First-principles data

When the (10-1) surface of YSc₃O (P2₁/c) (YSc₂O termination above Sc) is calculated with r²SCAN, the outward displacement of the outermost O atoms relative to the slab centre is -0.36 Å and the outward displacement of the outermost Y atoms relative to the slab centre is 0.20 Å. When the (130) surface of Ti₃GaN (Cmcm) (Ga termination above 3 Ti) is calculated with r²SCAN, the outward displacement of the outermost Ga atoms relative to the slab centre is 0.03 Å. When the (001) surface of CrCoSi (Pnma) (Cr termination above Si) is calculated with r²SCAN, the outward displacement of the outermost Cr atoms relative to the slab centre is -0.14 Å. We ran r²SCAN on the (001) surface of YZnAsO (P4/nmm) (a half-occupied layer of Zn termination above As) and found that its outward displacement of the outermost Zn atoms relative to the slab centre is -0.79 Å. When the (001) surface of BaPdSn (P21/c) (ending in Pd over BaSn) is calculated with r²SCAN, the outward displacement of the outermost Pd atoms relative to the slab centre is -0.15 Å. When the (001) surface of Rb₂Pd₃Se₄ (Fddd) (Rb termination above 2 Se) is calculated with r2SCAN+rVV10, the outward displacement of the outermost Rb atoms relative to the slab centre is 0.04 Å. When the (10-10) surface of Nb4GaC3 (P63/mmc) (ending in Ga (out of Nb2GaC2) over 2 Nb (out of Nb4C2), 2 C (out of Nb2GaC2), Nb2Ga (out of Nb2GaC2), Nb2C2 (out of Nb4C2), Nb2C2 (out of Nb2GaC2) and Nb2GaC2) is calculated with r²SCAN, the outward displacement of the outermost Ga atoms relative to the slab centre is -0.15 Å. We ran r²SCAN on the (1-10) surface of Cs₂Al₂O(PO₄)₂ (P-1) (O termination above Cs and P) and found that its outward displacement of the outermost O atoms relative to the slab centre is -0.01 Å. We ran r²SCAN on the (0001) surface of Tb₂Co₂I (P6₃/mmc) (a half-occupied layer of I termination above Tb) and found that its outward displacement of the outermost I atoms relative to the slab centre is -0.16 Å. When the (10-10) surface of CaPdPb (P-62m) (a half-occupied layer of CaPdPb termination above Pb) is calculated with r²SCAN, the outward displacement of the outermost Pd atoms relative to the slab centre is -0.31 Å, the outward displacement of the outermost Ca atoms relative to the slab centre is -0.31 Å and the outward displacement of the outermost Pb atoms relative to the slab centre is 0.02 Å. When the (101) surface of BaAg₂Sn₂ (I4/mmm) (a half-occupied layer of Ba termination above Ag) is calculated with r²SCAN, the outward displacement of the outermost Ba atoms relative to the slab centre is -0.28 Å. We ran r²SCAN on the (10-11) surface of La₆SbO₁₂ (R-3) (O termination above LaO) and found that its outward displacement of the outermost O atoms relative to the slab centre is 0.03 Å.